* BaLaSiO3N (P212121, no. 19): r2SCAN meta-GGA shear modulus 58 GPa, Young's modulus 149 GPa
* MgBeSc2O5 (Pbam): r2SCAN meta-GGA shear modulus 84 GPa, Young's modulus 216 GPa
* La2ON (P4/mmm, no. 123): r2SCAN meta-GGA shear modulus 70 GPa, Young's modulus 180 GPa
* Fe5SiN6 (C2, no. 5): r2SCAN meta-GGA shear modulus 73 GPa, Young's modulus 192 GPa
* Ti2FeZn2 (I4/mmm): r2SCAN meta-GGA shear modulus 57 GPa, Young's modulus 148 GPa
* Cs2Cd6Te7 (P42nm, no. 102): r2SCAN+rVV10 shear modulus 6 GPa, Young's modulus 17 GPa
* KBa7Sc4Nb4O24 (P-43m): DFT (PBEsol) shear modulus 93 GPa, Young's modulus 232 GPa
* Cs2LiScCl6 (Fm-3m): r2SCAN+rVV10 shear modulus 16 GPa, Young's modulus 40 GPa
* Sc2Ge2O7 (Fd-3m): r2SCAN meta-GGA shear modulus 137 GPa, Young's modulus 344 GPa
* beta-Li3VO4: r2SCAN+rVV10 shear modulus 36 GPa, Young's modulus 93 GPa
* AcRhAsO (P4/nmm, no. 129): r2SCAN meta-GGA shear modulus 45 GPa, Young's modulus 116 GPa
* Ti4C3As (P63/mmc, no. 194): DFT (PBEsol) shear modulus 115 GPa, Young's modulus 293 GPa
* RbNi15N3 (Cmmm, no. 65): r2SCAN meta-GGA shear modulus 32 GPa, Young's modulus 83 GPa
* V2MnSi6 (C222, no. 21): r2SCAN meta-GGA shear modulus 161 GPa, Young's modulus 373 GPa
* Sc2Au2InSn (P-4m2, no. 115): r2SCAN meta-GGA shear modulus 35 GPa, Young's modulus 94 GPa
* ZnIn2TiO6 (R3, no. 146): r2SCAN meta-GGA shear modulus 70 GPa, Young's modulus 185 GPa
* Ti9B4C7 (R-3m, no. 166): r2SCAN meta-GGA shear modulus 209 GPa, Young's modulus 493 GPa
* Cu12SbAs3 (R3c): r2SCAN meta-GGA shear modulus 35 GPa, Young's modulus 94 GPa
* Mn5Ga2Ge (P4/mmm, no. 123): r2SCAN meta-GGA shear modulus 54 GPa, Young's modulus 134 GPa
* Na2Li8O5 (I4/mmm, no. 139): r2SCAN meta-GGA shear modulus 65 GPa, Young's modulus 153 GPa
* LiZnSiPN4 (I-4, no. 82): r2SCAN meta-GGA shear modulus 117 GPa, Young's modulus 291 GPa
* SrLaYO4 (Pnma, no. 62): r2SCAN meta-GGA shear modulus 57 GPa, Young's modulus 144 GPa
* Pb3Se2S (Pnma, no. 62): r2SCAN+rVV10 shear modulus 31 GPa, Young's modulus 79 GPa
* ScTi3Ni12 (Im-3m): r2SCAN meta-GGA shear modulus 99 GPa, Young's modulus 255 GPa